According to SCAN, cadmium metagermanate (CdGeO3) (space group R-3c) has a reciprocal of the direction-averaged inverse hole effective mass of 1.928 m_e.
At the GGA-PBEsol level, a neutral Mg-site vacancy in BiMg2Na3O6 (space group C2/m) (simulation box of 36 atoms) shows a total magnetic moment per cell of 2 μB and a largest local magnetic moment (spin contribution) of 0.246 μB.
At the PET-MAD-S 1.6 (machine-learned potential) level, SbY2 (space group P4/nmm) (remark: without LO-TO splitting) shows a top zone-centre optical mode of 189 cm^-1.
At the OFR2 level, a neutral Rh-site vacancy (next to 2 Ni and 10 Rh) in NiRh7 (space group Fm-3m) (32-atom cell, Ni-rich growth conditions) (remark: doubtful: it includes the strain energy of another functional's geometry) shows a defect formation energy of 1.92 eV.
According to HISS+SOC, a (1 1 0)-oriented AuNiSb surface (space group F-43m) (4.2 Å slab) has a calculated VBM–CBM gap of 0.00 eV.
At the HSE06 hybrid DFT level, a (1 1 0)-oriented CGaTi3 surface (space group C2/m) (8.9 Å slab) shows a calculated VBM–CBM gap of 0.00 eV.
According to r2SCAN meta-GGA, the (100) surface of CoAu2Zn5 (space group I4/mmm) (3.9 Å film) has an E_vac − EF of 4.47 eV.
At the HSE06 hybrid DFT level, a (0 1 0)-oriented Cd3LiO4Rb surface (space group Cm) (5.5 Å slab) shows a calculated Eg (direct) of 2.082 eV.
According to HSE06 hybrid DFT, Sn substituting for Ga (next to 1 Ga and 3 Ir) in Sc3IrGa3 (space group C2/m) (1 in 18) has a DOS near EF (about ±0.4 eV) of 0.449 states/eV per atom.
At the r2SCAN meta-GGA level, AlAuTi (space group I4mm) shows a unit-cell edge length a of 2.943 angstrom and a c lattice constant of 11.20 angstrom.
At the r2SCAN meta-GGA level, V substituting for In (6-fold site) in In3S4 (space group I41/amd) (1 in 12) shows a DOS near EF (about ±0.4 eV) of 0.305 states/eV per atom, a spin polarization near the Fermi level of -8.81 %, a total magnetic moment per cell of 2.506 μB and a largest local magnetic moment (spin contribution) of 2.290 μB.
Measurements on Nb0.8Ru0.2 (alloy, Im-3m) find a Debye temperature of 330 K. According to GGA-PBEsol, Nb4Ru (space group C2/m) has a Debye temperature from elastic constants of 369.6 K.